First-principles data

Formula, Symmetry, System, Functional, Remark, Average electron effective mass [m_e]
C3H3BrN2O3, #11, (100) plane strained biaxially by -0.5%, r²SCAN+D3(BJ), -, 4.69
reidite (ZrSiO4), I41/a, -, DFT (r2SCAN), doubtful, 3.80
C6H11NO2, #33, -, DFT (r2SCAN), -, 1.84
Zr3Pt2NiGe3, #156, (11-20) plane strained biaxially by -1%, hybrid DFT (HSE06), doubtful, 0.94
Pb5SSe4, C2/m, -, DFT (r2SCAN), doubtful, 0.15
NaLiZnO2, #156, -, TASK, "doubtful: differences from other cells or methods may come from unequal k-meshes, smearings or other settings", 0.39
CsCuF6, R-3, +1% biaxial strain in the (10-10) plane, DFT (r2SCAN), doubtful, 3.66
zinc-blende BeS, F-43m, +0.75% biaxial strain in the (111) plane, DFT (r2SCAN), -, 0.37
pyrite PtN2, -, (001) plane strained biaxially by -0.8%, DFT-LDA, -, 0.56
B2O3-I, -, -, DFT (r2SCAN), -, 1.60
MgCu2In2S5, #9, -, DFT (r2SCAN), -, 0.14
C10H8N2, #14, -, r²SCAN+D3(BJ), -, 4.40